Calculations on YGa (Cmcm) (on the lattice of YSi) with GGA-PBEsol (remark: without LO-TO splitting) yield a highest zone-center phonon frequency of 237 cm-1.
With rVV10, we obtain for trigonal PtSe2Te2Zr (P3m1) (remark: without LO-TO splitting) a highest zone-center phonon frequency of 223 cm-1.
Calculations on Ca3NAs (P63/mmc) with r²SCAN (remark: without LO-TO splitting) yield a highest zone-center phonon frequency of 641 cm-1.
Calculations on orthorhombic Be2N3P (Cmc21) with r²SCAN (remark: without LO-TO splitting) yield a highest zone-center phonon frequency of 1024 cm-1.